Calculated properties

At the r²SCAN+rVV10 level, NiBi2 (Pnma) shows an interband ε2 (0.5 eV) of 80, an interband ε2 (0.75 eV) of 55, an interband ε2 (1 eV) of 50, an interband ε2 (1.25 eV) of 42, an interband ε2 (1.5 eV) of 36 and an interband ε2 (2 eV) of 27.